First-principles data

crystal	symmetry	system	theory	remark	result	observed
Ca3MgTe4	R-3m, #166	temperature: 500	r2SCAN meta-GGA	-	lattice contribution to the c-axis thermal conductivity at 500 K from Boltzmann transport theory at the r2SCAN level 2.13 W/mK	-
Sc2CO(10-17) surface	R-3m, #166	-	r2SCAN+rVV10	-	surface formation energy 1.81 J m-2	-
Y2IrGa3	Cm, #8	-	r2SCAN meta-GGA	-	incompressibility 97 GPa	-
NiPdF6	R-3, #148	temperature: 300, grain: 20, mass of: F, mass: 76.0	Boltzmann equation in the hybrid HSE06, with F's mass set to 76	-	mean relative phonon linewidth at 300 K (BTE, HSE06, one element's mass changed) 1.98 %; κC/(κP + κC) at T = 300 K (phonon BTE, HSE06, mass substitution on one element) 3.87 %; proportion of heat-carrying phonon scattering due to 4-phonon interactions at 300 K (Peierls-Boltzmann equation, HSE06 hybrid functional, one element assigned a different mass) 10.1 %; MFP above which phonons carry half of the heat at 300 K (HSE06 Boltzmann transport, mass of one element altered) 47.0 nm	-
Ca3Ga2Si3O12	Ia-3d	-	r2SCAN meta-GGA	-	modulus of rigidity 94 GPa; tensile modulus 236 GPa	-
K2RuCl6	C2/m	-	r2SCAN meta-GGA	-	largest atom-resolved magnetic moment 1.34 μ_B; saturation magnetization 0.00 T	-
Zn3Se2S	Cc	-	r2SCAN meta-GGA	-	E_form -0.89 eV per atom	-
Cs2LiAl3F12	R-3m, #166	-	r2SCAN meta-GGA	-	total magnetic moment per atom 0.00 μB per atom	-
TiWO4	I41/amd	-	r2SCAN+U	-	modulus of rigidity 125 GPa; tensile modulus 328 GPa	-
D019 Fe3Sn	-	-	r2SCAN, for the best-conducting or the mean polarisation	above a zero of ε1 at 1.94 eV that is too damped to count	lowest plasmon resonance energy (max-conductivity or avg. polarization) 16.40 eV	-
orthorhombic Sr2Si	Pnma	carriers: holes	HSE06 with spin-orbit coupling where it matters, at 300 K	-	hole density-of-states effective mass (HSE06) 1.56 m₀	-
Sc3AsTe2(10-1) surface	C2/m, #12	-	r2SCAN meta-GGA	-	surface formation energy 0.50 J m-2	-
farringtonite Mg3(PO4)2	P21/c	-	Boltzmann equation in r2SCAN	-	r2SCAN BTE coherent share of κ_lat at 300 K 5.22 %; κL anisotropy (max/min) at 300 K from the r²SCAN phonon BTE 1.74; 300 K lattice thermal conductivity (LTC) in the lowest-κ direction from r2SCAN Boltzmann transport calculations 5.68 W/mK; mean phonon Γ/ω at 300 K (r2SCAN BTE) 1.47 %; average lattice thermal conductivity at 300 K (r2SCAN) 7.59 W/mK	-
CaBe2Te3	Cc, #9	-	Boltzmann equation in r2SCAN	-	r2SCAN BTE coherent share of κ_lat at 300 K 3.70 %; κL anisotropy (max/min) at 300 K from the r²SCAN phonon BTE 1.31; lattice thermal conductivity along the least conductive direction at 300 K (r2SCAN) 2.27 W/mK; mean phonon Γ/ω at 300 K (r2SCAN BTE) 1.89 %; r2SCAN BTE lattice thermal conductivity at 300 K, averaged over x, y and z 2.53 W/mK	-
LaCoSi2	Cmcm, #63	-	r2SCAN meta-GGA	-	volume per atom 17.9 Å^3/atom	-
MgCd2Se3	Imm2, #44	-	Boltzmann equation in r2SCAN+rVV10	-	r2SCAN BTE coherent share of κ_lat at 300 K 1.66 %; κL anisotropy (max/min) at 300 K from the r²SCAN phonon BTE 1.32; 300 K lattice thermal conductivity (LTC) in the lowest-κ direction from r2SCAN Boltzmann transport calculations 4.34 W/mK; mean phonon Γ/ω at 300 K (r2SCAN BTE) 1.74 %; r2SCAN BTE lattice thermal conductivity at 300 K, averaged over x, y and z 4.98 W/mK	-
Sr5Hg2	C2/c	(201) surface	DFT (PBEsol)	-	vacuum work function 2.68 eV	-
YNi3	R-3m, #166	-	r2SCAN, with independent particles	-	k_film(365 nm) 2.69; refractive index n of the film at 365 nm 1.96	-
TiW2Re(221) surface	F-43m, #216	-	r2SCAN meta-GGA	-	surface formation energy 3.58 J m-2	-
Y3Pd2Zn9	Immm	-	r2SCAN meta-GGA	-	E_form -0.51 eV per atom	-
wurtzite MgTe	P63mc	-	r2SCAN meta-GGA	-	computed direct band gap 3.16 eV	band gap 3.49 eV (β, wurtzite, direct)
zinc-blende BeTe	-	carriers: electrons	a model fitted to full electron-phonon transport (PBEsol, on bands fitted to HSE06's)	-	maximum n-type power factor (direction-averaged, from a model fitted to full matrix elements) 38 μW/(cm K²)	-
AgCuHgSiS4(010) surface	Pc, #7	-	r2SCAN+rVV10	-	ionization potential (IP) 5.57 eV	-
Nd3InS6	Pnnm	-	HSE06 hybrid DFT	4f levels left out	computed direct band gap 1.70 eV	-
Sr2MnSbO6	I4/m, #87	-	r2SCAN meta-GGA	-	largest atom-resolved magnetic moment 3.25 μ_B; saturation magnetization 0.37 T; ferromagnetic stabilization energy relative to the lowest competing magnetic order 7 meV per magnetic atom	-
Mg2CoZn3(10-11) surface	R-3m, #166	-	r2SCAN meta-GGA	-	vacuum work function 3.61 eV	-
Pt2In3	P-3m1, #164	wavelength: 633, thickness: 10	r2SCAN+rVV10	-	minimum plasma energy over polarizations 4.28 eV; intermediate-to-maximum principal plasma frequency ratio 1; reflectance R at λ = 633 nm 54 %; plasmonic quality factor −ε1/ε2 at 633 nm 0.00; lightness L* 79; a* value 0.00	-
ScAl3N4	Cm, #8	-	HSE06 hybrid DFT	-	volume per atom 11.3 Å^3/atom	-
CaAg2S2	I4_1/amd, #141	-	r2SCAN+rVV10	-	density 5.04 g/cm^3; energy relative to competing phases 54 meV/atom; cohesive energy Ec 3.95 eV per atom	-
FePt4	I4/m	-	r2SCAN meta-GGA	-	TDDFT absorption depth at 30.4 nm 9.6 nm; TDDFT absorption depth at 58.4 nm 4.1 nm; R(30.4 nm) from TDDFT 2.89 %; R(58.4 nm) from TDDFT 23.4 %	-
Sc5O2	C2/c	-	r2SCAN meta-GGA	-	density 3.64 g/cm^3; energy relative to competing phases 47 meV/atom; cohesive energy Ec 5.48 eV per atom; DOS(EF) 0.17 per eV per atom	-
AlGeO3	P-31m, #162	-	HSEsol	-	volume per atom 11.4 Å^3/atom	-